DFT results

PBEsol on rescaled r²SCAN geometries gives brittle cleavage along a (111) sheet of Cu solutes occupying Al lattice sites in aluminium [Fm-3m] (3.63 Cu per nm² or 1 per 4 primitive cells of the plane, neutral cell, cut between atomic planes 2.30 Å apart) (remark: not checked against measurements) a change in work of separation per Cu solute atom vs. the undoped crystal, without surface relaxation of 0.18 eV, a rigid-block cohesive strength estimated at the separation of maximum traction in r2SCAN of 13.4 GPa and a peak traction change Δσ_max/σ_max,0 relative to the pure crystal (estimated at the r²SCAN peak opening) of 10.0 %.
RPBE on rescaled r²SCAN geometries gives brittle cleavage along a (111) sheet of Cu solutes occupying Ag lattice sites in elemental silver [Fm-3m] (3.42 Cu per nm² or 1 per 4 primitive cells of the plane, neutral cell, cut between atomic planes 2.37 Å apart) (remark: not checked against measurements) a change in work of separation per Cu solute atom vs. the undoped crystal, without surface relaxation of 0.19 eV, a rigid-block cohesive strength estimated at the separation of maximum traction in r2SCAN of 9.44 GPa and a peak traction change Δσ_max/σ_max,0 relative to the pure crystal (estimated at the r²SCAN peak opening) of 8.3 %.